{"formula": "a-In-Zn-O (cation ratio In:Zn = 1:1)", "case": "nearest metal to an H on metal at an O vacancy holding two H (charge +2)", "xc": "LAK ΔSCF on r2SCAN geometries", "remark": "not checked against measurements; a learned potential made the glass; some sites include a lasting rearrangement of the glass", "1σ spread of the In 3d core-level binding-energy shift over 4 sites where that atom is In [eV]": 0.20}
{"formula": "amorphous InGaZnO4", "case": "nearest metal to an H on metal at interstitial H (charge -1)", "xc": "r2SCAN ΔSCF", "remark": "not checked against measurements; a learned potential made the glass; some sites include a lasting rearrangement of the glass; most sites probably have a lower form", "1σ spread of the In 3d core-level binding-energy shift over 17 sites where that atom is In [eV]": 0.21, "1σ spread of the Zn 2p core-level binding-energy shift over 31 sites where that atom is Zn [eV]": 0.24}
{"formula": "a-In-Zn-O (cation ratio In:Zn = 1:2)", "case": "nearest metal to an H on metal at interstitial H (charge -1)", "xc": "LAK ΔSCF on r2SCAN geometries", "remark": "not checked against measurements; a learned potential made the glass; most sites probably have a lower form", "1σ spread of the In 3d core-level binding-energy shift over 4 sites where that atom is In [eV]": 0.22}
{"formula": "a-In-Ga-O (cation ratio In:Ga = 3:1)", "case": "nearest metal to an H on metal at interstitial H (charge -1)", "xc": "LAK ΔSCF on r2SCAN geometries", "remark": "not checked against measurements; a learned potential made the glass; some sites may ionize in a larger cell; some sites aren't minima in HSE06; some sites include a lasting rearrangement of the glass; most sites probably have a lower form", "1σ spread of the In 3d core-level binding-energy shift over 26 sites where that atom is In [eV]": 0.26}